DFT results

1. Sr2RhGa in R3m: GGA-PBEsol resistivity times mean free path, ρλ (in the basal plane) 17.57 10⁻¹⁶ Ω m², resistivity times mean free path, ρλ (along c) 19.46 10⁻¹⁶ Ω m², Poisson's ratio (Hill average) 0.360, longitudinal speed of sound in a polycrystal 2.914 km/s, transverse speed of sound in a polycrystal 1.364 km/s, elastic Debye temperature 144.4 K
2. NiBa in P6₃/mmc, no. 194: GGA-PBEsol (remark: doubtful) mean Fermi velocity 2.440 10⁵ m/s
3. Mg2Cd2BeSe5 in Imm2: GGA-PBEsol (remark: without LO-TO splitting) highest zone-center phonon frequency 477 cm⁻¹
4. Ca3AlN3 in P4/mmm, -1% uniaxial strain along [001]: GGA-PBEsol volume 15.7 Å³ per atom
5. AlMn in P4/mmm, no. 123, under 10 GPa pressure: HISS net magnetic moment 1.83 μB per atom
6. ZnCd₂BeTe₄ in R3m, no. 160: PET-OMAD-S (machine-learned potential) elastic constant C44 16.17 GPa, Poisson's ratio (Hill average) 0.323, longitudinal speed of sound in a polycrystal 3.498 km/s, transverse speed of sound in a polycrystal 1.790 km/s, elastic Debye temperature 193.2 K
7. Ga₂Fe₂YC in P4/mmm, no. 123, (001) biaxial strain, ε = +3%: r²SCAN volume 14.0 Å³ per atom
8. AgInSn2 in P4/mmm: PET-OMat-S (machine-learned potential) formation energy 0.00 eV per atom